First-principles data

At the B3LYP-D4/C-PCM with no outer waters level, aqueous [Ti(H2PO4)(H2O)5]²⁺ (octahedral, doublet, ligand bound by 1 phosphoryl O, protonated at phosphoryl O ×2; ligand, in any protonation state: phosphate) shows a bond length from Ti to the ligand's phosphoryl O of 1.906 Å, a shortest bond length from Ti to water of 2.063 Å and a longest bond length from Ti to water of 2.145 Å.